Within DFT-r2SCAN, O(C) in V₄In₂CN in #164 (substituted fraction x = 1/4) is found to have a N(E) within ~0.4 eV of E_F of 0.788 states/eV per atom.
Within DFT-r2SCAN, La₂Pt₃Ga₄Al in #115 is found to have a N(E) within ~0.4 eV of E_F of 0.543 states/eV per atom.
Co(Fe) in KLaFe₂O₆ in #123 (substituted fraction x = 1/8) was studied in DFT-PBEsol, where its N(E) within ~0.4 eV of E_F equals 0.309 states/eV per atom, its spin polarisation in the vicinity of the Fermi level equals -25.95 %, its total spin moment m_s of the cell equals 23.34 μB and its maximum spin magnetic moment on a single atom equals 2.453 μB.
Within MN15-L, neutral Cu(Pd) (site 2 of 4) in Pd₉CuIn₂ in #123 (24-atom supercell) is found to have a N(E) within ~0.4 eV of E_F of 0.665 states/eV per atom.